compound; symmetry; system; method; remark; result
Z phase (CrNbN); -; -; revTPSS; -; density of states within about 0.2 eV of the Fermi level 0.371 states/eV per atom
rocksalt LaS; -; -; LDA; -; "density of states within about 0.2 eV of the Fermi level 0.567 states/eV per atom; mean Fermi velocity 6.962 10⁵ m/s"
Hg4PbS3Te2; I4/mmm; -; r²SCAN; -; density of states within about 0.2 eV of the Fermi level 0.317 states/eV per atom
tetragonal CuSrO2; -; under 8 GPa; LDA; -; "density of states within about 0.2 eV of the Fermi level 0.175 states/eV per atom; mean Fermi velocity 6.799 10⁵ m/s"
Cu5Rh; P-3m1; -; TM; -; density of states within about 0.2 eV of the Fermi level 0.555 states/eV per atom
Ge3Sn4; C2/m; -; GGA-PBEsol; doubtful: the average over energy may be far from the value at the Fermi level itself, and can even change the other way; density of states within about 0.2 eV of the Fermi level 0.456 states/eV per atom
AlB2-type NbB2; -; under biaxial strain of +3.6% in the (10-10) plane; GGA-PBEsol; -; "density of states within about 0.2 eV of the Fermi level 0.377 states/eV per atom; mean Fermi velocity 7.611 10⁵ m/s; energy relative to the unstrained cell 44.04 meV/atom; mean in-plane stress, positive in tension 20.42 GPa"
Gd2AgZn; P4/mmm; +2% biaxial strain in the (001) plane, other dimensions held; PBEsol+U; -; "density of states within about 0.2 eV of the Fermi level 0.741 states/eV per atom; mean Fermi velocity 3.483 10⁵ m/s; spin polarisation near the Fermi level 27.05 %; largest spin moment on one atom 7.024 μB"
CrPTe3; C2/m; under biaxial strain of +2% in the (001) plane; rev-vdW-DF2; -; "density of states within about 0.2 eV of the Fermi level 0.381 states/eV per atom; spin polarisation near the Fermi level -5.78 %; largest spin moment on one atom 2.823 μB; energy relative to the unstrained cell 6.100 meV/atom; mean in-plane stress, positive in tension 1.714 GPa"
NiCr3; Pm-3n; -; LDA; -; density of states within about 0.2 eV of the Fermi level 1.380 states/eV per atom
Ag3Ni5; Fmmm; -; GGA-PBEsol; -; "density of states within about 0.2 eV of the Fermi level 1.395 states/eV per atom; spin polarisation near the Fermi level -65.60 %; largest spin moment on one atom 0.490 μB"
BaFe2SnO6; P4/mmm; -; rSCAN; doubtful; density of states within about 0.2 eV of the Fermi level 0.349 states/eV per atom
Al2Co4NiCr; R-3m; -; HSE12; -; "density of states within about 0.2 eV of the Fermi level 0.286 states/eV per atom; spin polarisation near the Fermi level -9.96 %; largest spin moment on one atom 2.499 μB"
Nb3HfC2P2; P3m1; constrained to the TiNb3C2P2 lattice; r²SCAN+rVV10+SOC; -; density of states within about 0.2 eV of the Fermi level 0.232 states/eV per atom
AgAu; Pm-3m; -; HSE03; -; "density of states within about 0.2 eV of the Fermi level 0.252 states/eV per atom; energy relative to the I41/amd structure 49.05 meV/atom"
MnGeSe4; C2/m; -; r²SCAN; -; "density of states within about 0.2 eV of the Fermi level 0.217 states/eV per atom; spin polarisation near the Fermi level 18.20 %; largest spin moment on one atom 3.261 μB"